Calculated properties

Calculations on cubic rubidium cadmium plutonium oxide Rb4CdPu3O12 (space group Im-3m, no. 229) with r²SCAN+U yield a ΔHf of -2.4 eV per atom.
With HSE06, we obtain for trigonal zinc iron oxide ZnFe2O4 (space group P3m1, no. 156) a highest Fe on-site moment magnitude within atom-centered spheres of 4.05 Bohr magnetons and a highest O on-site moment magnitude within atom-centered spheres of 0.31 Bohr magnetons. In the lab, ZnFe2O4 (spinel, Fd-3m) shows an ordered moment of 4 μB (for Fe, extrapolated to 0 K).
With r²SCAN+U, we obtain for triclinic lithium nickel tungsten oxide Li2NiW2O8 (space group P-1, no. 2) a Li-site Vzz of -0.06 ×10²¹ V/m², an electric field gradient asymmetry η at the lithium nucleus of 0.88, an absolute value of the nuclear quadrupole coupling constant of lithium of 0.058 MHz, a maximum lithium nuclear quadrupole resonance (NQR) frequency of 0.033 MHz, a Ni-site Vzz of 2.49 ×10²¹ V/m² and an electric field gradient asymmetry η at the nickel nucleus of 0.82.
With r²SCAN+rVV10, we obtain for rhombohedral KGdPo2 (space group R-3m, no. 166) an absolute value of the spin moment μS at the Gd site (SOC included) of 7.01 Bohr magnetons.
Calculations on tetragonal AgCuCdGeSe4 (space group I-4, no. 82) with r²SCAN with spin–orbit coupling yield an energy separation of the spin-split valence bands of 3 meV, a linear spin-splitting coefficient for holes of 0.46 eV Å, a conduction-band spin splitting of 2 meV and a conduction-band spin-splitting coefficient α of 0.56 eV Å.
Calculations on orthorhombic Ba-Sr-Mg compound BaSr14Mg (space group Amm2, no. 38) with r2SCAN yield a minimum strontium–magnesium bond distance d_min of 4.12 Å, a NN Sr–Sr separation of 4.16 Å and a minimum barium–strontium bond distance d_min of 4.18 Å.
With r²SCAN with spin–orbit coupling, we obtain for triclinic C42H24N4 (space group P-1, no. 2) an energy separation of the spin-split valence bands of 0.00 meV, a linear spin-splitting coefficient for holes of 0.00 eV Å, a conduction-band spin splitting of 0.00 meV and a conduction-band spin-splitting coefficient α of 0.00 eV Å.
With r2SCAN, we obtain for monoclinic barium carbide BaC2 (space group C2/c, no. 15) an elastic stiffness C46 of 6.5 GPa.
With r2SCAN, we obtain for Sc6CoNi5 (space group Cmmm) a net spin moment of 0.0 μ_B/atom.
With r2SCAN, we obtain for LiTl3Mn2Cl9 (space group P-3m1) a Curie temperature TC of 270 K, a mean-field ordering temperature of 493 K, an asymptotic Curie temperature of 493 K and a magnon bandwidth W of 99 meV.
With r2SCAN, we obtain for trigonal Sr9H14O2 (space group P-3, no. 147) an electron effective mass in the ab plane of 1.3 m0 and an electron effective mass along the c axis of 0.94 m0.
With r2SCAN, we obtain for trigonal lithium niobium oxide Li3Nb6O11 (space group P-3m1, no. 164) a bulk modulus of 124 GPa.
With r²SCAN+rVV10, we obtain for triclinic C6H6As2Cl4N2 (space group P-1, no. 2) a bulk modulus of 11 GPa.
With r²SCAN+U, we obtain for trigonal strontium titanium niobium oxide Sr3TiNb2O9 (space group P-3m1, no. 164) a minimum titanium–oxygen bond distance d_min of 1.98 Å, a minimum niobium–oxygen bond distance d_min of 2.00 Å and a minimum strontium–oxygen bond distance d_min of 2.80 Å.
With r2SCAN, we obtain for tetragonal Sr-Ir-Sn compound SrIr2Sn2 (space group I4/mmm, no. 139) a (ρλ)_max (worst transport axis) of 28.4 ×10⁻¹⁶ Ω m².
Calculations on tetragonal Ni-Ga-Sn compound Ni12GaSn3 (space group P4/mmm, no. 123) with r2SCAN yield a calculated SOC-corrected band gap of 0.00 eV.
With r²SCAN+rVV10, we obtain for trigonal Ba2PF (space group P3m1, no. 156) a shear elastic modulus of 10.7 GPa, a modulus of elasticity of 28.8 GPa, a Poisson's coefficient ν of 0.34, a ρ of 4.14 g cm⁻³, an incompressibility K of 30.5 GPa and a universal anisotropy index (5G_V/GR + KV/KR − 6) of 1.2.
With r2SCAN, we obtain for tetragonal Ti-Fe-Pd compound TiFePd6 (space group P4/mmm, no. 123) a net spin moment of 0.6 μ_B/atom.
With r2SCAN, we obtain for the 193Ir Mössbauer spectrum of RuIr2Zn (space group P4/mmm) an isomer shift (IS) at the Ir site relative to Ir metal of 0.23 mm/s.
With r²SCAN with spin–orbit coupling, we obtain for monoclinic MgCdTeSe (space group Cc, no. 9) a spin-orbit splitting energy Δ0 of the valence band of 0.62 eV, an energy separation of the spin-split valence bands of 0.00 meV, a linear spin-splitting coefficient for holes of 0.11 eV Å, a conduction-band spin splitting of 0.00 meV and a conduction-band spin-splitting coefficient α of 0.13 eV Å.
Calculations on orthorhombic RbNaGeO3 (space group Pna21, no. 33) with r2SCAN yield an a-axis hole mass mh,a of 3.3 m0, a b-axis hole mass mh,b of 13 m0 and a mh* along c of 16 m0.
With r2SCAN, we obtain for cubic Co-In compound CoIn4 (space group Im-3m, no. 229) a Co 3d electron count per atom (filled states) of 7.9, a DOS-weighted average of E − EF over occupied Co 3d states of -2.11 eV, an In 5s electron count per atom (filled states) of 1.1, a DOS-weighted average of E − EF over occupied In 5s states of -5.71 eV, an In 5p electron count per atom (filled states) of 2.0 and a DOS-weighted average of E − EF over occupied In 5p states of -3.36 eV.
Calculations on trigonal RaNiIO6 (space group P312, no. 149) with HSE06 yield a calculated minimum direct energy gap of 2.36 eV and a calculated SOC-corrected band gap of 2.26 eV.
With r²SCAN+rVV10 shifted to the HSE06 gap, we obtain for rhombohedral PmHICl (space group R3m, no. 160) (remark: 4f levels left out) a threshold energy for direct absorption of 1 per micrometer of 4.43 eV, a calculated absorption onset energy minus bandgap of 0.10 eV, a threshold energy for direct absorption of 10 per micrometer of 4.49 eV, a direct contribution to the absorption coefficient at 589 nm of 0.00 per μm and a theoretical maximum power conversion efficiency of a 0.5 μm thick solar cell from direct absorption of 0.0 %.